{"compound": "VBSeS₃", "space_group": "C2/m", "method": "r²SCAN+rVV10", "volume [Å³ per atom]": 18.8}
{"compound": "SrAgNbO₄", "space_group": "Cc", "method": "DFT-r2SCAN", "computed band gap [eV]": 2.07}
{"compound": "BaAlO4", "space_group": "P1", "method": "DFT-r2SCAN", "remark": "the magnetic order is undecided", "net magnetic moment [μB per atom]": 0.07}
{"compound": "AgMg₂F₆", "space_group": "P4₂/mnm", "method": "DFT-HSE06", "computed band gap [eV]": 2.62}
{"compound": "silica", "space_group": "P3₁21", "method": "diffusion Monte Carlo on cohesion (with LDA's fixed nodes, against r²SCAN+rVV10)", "correction by diffusion Monte Carlo to the cohesive energy [eV per atom]": -0.07}
{"compound": "Cu₃Ru₂Ta₂O₁₂", "space_group": "Pn3̄", "method": "r²SCAN+U", "remark": "the magnetic order is undecided", "net magnetic moment [μB per atom]": 0.05}
{"compound": "Ni₁₂Al₁₁Si", "space_group": "P4/mmm", "method": "DFT-r2SCAN", "bulk modulus [GPa]": 180}
{"compound": "Co₃RhIn₄", "space_group": "Im3̄m", "system": "double counting: fixed, bands: r2scan, kelvin: 600", "method": "r²SCAN+DMFT at 600 K with a fixed double counting, paramagnetic", "paramagnet's gap by DMFT [eV]": 0.0, "paramagnet's largest lasting local moment along one axis by DMFT [μB]": 0.48, "largest instantaneous local moment along one axis by DMFT [μB]": 1.45}
{"compound": "ZnWO₃", "space_group": "C2/c", "method": "r²SCAN+U", "computed band gap [eV]": 1.30}
{"compound": "CuVMoI₆", "space_group": "Fdd2", "method": "r²SCAN+U+rVV10", "shear modulus [GPa]": 7, "Young's modulus [GPa]": 19}
{"compound": "K2NiC25N(PF6)F4", "space_group": "P1", "method": "r²SCAN+rVV10", "remark": "the magnetic order is undecided", "net magnetic moment [μB per atom]": 0.05}
{"compound": "GaSi₂", "space_group": "Cmmm", "method": "DFT-r2SCAN", "net magnetic moment [μB per atom]": 0.00}
{"compound": "Na₂NiN", "space_group": "P3̄m1", "method": "DFT-r2SCAN", "bulk modulus [GPa]": 62}
{"compound": "(010) vanadyl arsenate surface", "space_group": "P1", "method": "DFT-r2SCAN", "remark": "may be polar", "surface energy [J/m²]": 0.11}
{"compound": "SiSe2", "space_group": "Cmce", "method": "r²SCAN+rVV10", "density [g/cm³]": 3.93, "cohesive energy [eV/atom]": 3.91, "experiment": "SiSe2 (Ibam): density 3.65 g/cm³; SiSe2 (phase not stated): cohesive energy 3.61 eV per atom (heats of formation)"}
{"compound": "GaSi5", "space_group": "Imm2", "method": "DFT-r2SCAN", "volume [Å³ per atom]": 20.7}